Calculated properties

a-InGaZnO4 at a low density of 5.53 g/cm³, O atom (bonded to 2 In, 1 Ga and 1 Zn; to 1 In, 1 Ga and 1 Zn without the defect; 2.89 Å from the defect) at interstitial H (charge -1; as H on metal; nearest metals Zn at 1.6 Å, Zn at 1.7 Å, Zn at 2.5 Å, Zn at 2.9 Å and Zn at 3.1 Å) by r²SCAN (remark: such values missed their lab check; a learned potential made the glass; usually not the lowest form at this charge; includes a lasting rearrangement of the glass) → nuclear quadrupole coupling constant C_Q of ¹⁷O 2.72 MHz, asymmetry parameter of the nuclear quadrupole interaction 0.76